First-principles data

hydroxylated α-cristobalite SiO2(101) (single silanols, 4.9 OH/nm²), surface O atom (bonded to Si, and to In of the adsorbate; 0.3 Å below the adsorbate-free surface's top heavy atom) beside the adsorbed product of the step O-InMe2* → O-In(CH2)* + CH4 (earlier: InMe3 binds at O-H and loses Me as CH4), adsorbed at a surface density of 0.61 × 10¹⁴ per cm² | r2SCAN+rVV10 (remark: the product may have lower forms) | bond length d(O-Si) 1.61 Å | O(surface)-In(adsorbate) bond distance 2.03 Å